Ti5Ta3C4 [R3m], neutral C vacancy (next to 2 Ta and 4 Ti), 24-atom cell, from the pure elements by SevenNet-0 (machine-learned potential) => formation enthalpy 2.21 eV
Ca3NbN3 [Cmcm], neutral Ca vacancy (5-fold site), 28-atom cell, from the pure elements by DFT (PBEsol) => formation enthalpy 3.71 eV
MnCrV2 [Fm-3m], neutral nitrogen interstitial, 32-atom cell, from the pure elements by DFT-LDA (remark: doubtful: it includes the strain energy of another functional's geometry) => formation enthalpy -1.80 eV
Cs2GeAs2 [Ibam], neutral cesium monovacancy, 30-atom cell, from the pure elements by PET-OMat-S (machine-learned potential) => formation enthalpy 1.37 eV
In3Mg2 [R-3m], neutral indium monovacancy (next to 9 In and 3 Mg), 35-atom cell, In-rich by DFT-LDA (remark: doubtful: it includes the strain energy of another functional's geometry) => formation enthalpy 0.61 eV
Mo2WHfSi8 [Cmmm], neutral silicon monovacancy (next to 2 Hf, 1 Mo, 9 Si and 2 W), 24-atom cell, from the pure elements by r2SCAN meta-GGA (remark: doubtful: a label or description may not fit the structure that was computed) => formation enthalpy 2.54 eV
AlGa2P3 [Cm], neutral gallium monovacancy (site 4 of 4), 36-atom cell, from the pure elements by MACE-MPA-0 (machine-learned potential) => formation enthalpy 2.62 eV
AuAsTe [Pca2_1], neutral tellurium monovacancy, 24-atom cell, from the pure elements by r2SCAN+rVV10 (remark: doubtful: it includes the strain energy of another functional's geometry) => formation enthalpy 2.38 eV
Ni2La2GeAs [P-6m2], neutral germanium self-interstitial, 24-atom cell, from the pure elements by optB86b-vdW (remark: doubtful: it includes the strain energy of another functional's geometry) => formation enthalpy 0.44 eV
MgRh2PtB [P4/mmm], neutral B vacancy, 30-atom cell, from the pure elements by r2SCAN meta-GGA => formation enthalpy 1.14 eV
Cu3SbSe4 [P-43m], neutral Sb vacancy, 32-atom cell, from the pure elements by HSE06 hybrid DFT (remark: doubtful: it includes the strain energy of another functional's geometry) => formation enthalpy 3.63 eV
Hg5CdTe6 [P1], neutral hydrogen interstitial, 24-atom cell, from the pure elements by r2SCAN meta-GGA => formation enthalpy 1.34 eV